compound; space group; functional; result
Nb12SnGe3; R-3c; r²SCAN; bulk modulus 177 GPa
Be5Al3B4; P-43m; r²SCAN; net moment 0.00 μB per atom
NaLuF4; P4/nbm; HSE06; calculated least direct gap 9.10 eV
Be4Ti5B8O26; I-4; r²SCAN+U; bulk modulus 235 GPa